First-principles data

near-interface V_O in a SiO2/Si3N4 stack, at a depth of 0.4 Å in amorphous SiO2 from interface 1, 2-fold coordinated by Si by DFT (r2SCAN) (remark: one site in one model; the carrier is trapped on other atoms nearby; the same calculation in HSE06 missed its lab check) -> (0/-1) charge transition level above the a-Si3N4 VBM 2.48 eV, (-1/-2) charge transition level above the a-Si3N4 VBM 3.18 eV